Simulation summary

Within r2SCAN+rVV10, the interface between Co(0001) and Hf-terminated SrHfO3(010) (orthorhombic perovskite structure) is found to have a spacing of 1.96 Å.

the interface between W(110) and CaTiO3(100) (orthorhombic perovskite structure) was studied in r2SCAN+rVV10, where its spacing equals 1.44 Å.